Task: estimate the r2SCAN+rVV10 result for In0.8W0.13Sn0.07O1.73 glass (remark: a learned potential made the glass).
Answer: density 6.878 g/cm³, Young's modulus 93.8 GPa, mean coordination of the cations 5.66, mean bond length 2.113 Å and formation energy -1.87 eV/atom

Task: estimate the a learned potential result for Al0.54Si0.34Y0.12O1.67 glass.
Answer: density 2.943 g/cm³, number density 76.94 atoms/nm³ and mean coordination of the cations 4.477